Simulation summary

When the etch step (*Si)(*SiH)2SiH + HBr(g) → (*Si)(*SiH)SiHBr + *SiH2 (HBr breaking the Si-Si chain bond) on Si(110) with a monolayer of H (one on each outermost Si atom) (1.25 nm² cell) is calculated with rev-vdW-DF2//r²SCAN+rVV10 (remark: not checked against measurements), the initial-state adsorption energy E_ad (negative for binding) is -0.17 eV and the ΔE (separated reactants → product) is 0.09 eV.

When the reaction O-HfCl3* + MeOH → O-HfCl2(OMe)* + HCl (co-reactant's ligand exchange; following O-H* + HfCl4 → O-HfCl3* + HCl; the grafted Hf is bonded to one O and one OH of the surface) on α-cristobalite SiO2(101) with 4.9 single silanols per nm² (1.63 nm² cell) is calculated with HSE06-D3(BJ)//r²SCAN+rVV10 (remark: not checked against measurements), the pre-reaction adsorption energy, negative when bound is -1.10 eV, the ΔE_rxn from the separated reactants to the separated products is 0.21 eV, the reaction energy for the lowest-energy site found, between separated reactants and separated products is 0.09 eV, the reaction energy excluding product desorption (separated reactants to adsorbed products) is -0.15 eV and the desorption energy of the gaseous product is 0.36 eV.